First-principles data

With r2SCAN, we obtain for NiCoSi2 [P21] an average Ni-site bond length (13 nearest neighbors) of 2.529 angstrom.